Calculated properties

monoclinic VSn3SSe7 (Pm, #6) by r2SCAN+D3(BJ) -> net magnetic moment μ 0.08 μ_B/atom
tetragonal UNi2As2 (P4/nmm, #129) by HSE06 -> net magnetic moment μ 0.47 μ_B/atom
(11-20)-oriented trigonal CsMnBiCl6 surface (P312, #149), 3.4 Å film by HISS -> net magnetic moment μ 0.56 μ_B/atom
La2RuAlO6 (R-3), (11-20) surface, 11.1 Å film by r2SCAN+D3(BJ)-ATM -> net magnetic moment μ 0.10 μ_B/atom
rhombohedral Li2MgCoF6 (R3, #146) by r2SCAN+rVV10 -> net magnetic moment μ 0.30 μ_B/atom
BaNiO2, (100)-oriented slab, about 14 Å thick, with Se for the outermost O by HISS -> net magnetic moment μ 0.00 μ_B/atom
EuAgSeF, (101)-oriented slab, about 11 Å thick, with S for the outermost Se by HSE06 -> net magnetic moment μ 1.75 μ_B/atom
triclinic NiCO5 (P1, #1), 2D sheet, 1 layer by LDA+U (remark: doubtful: the run may have ended in a false, metastable or unconverged electronic or spin state) -> net magnetic moment μ 0.29 μ_B/atom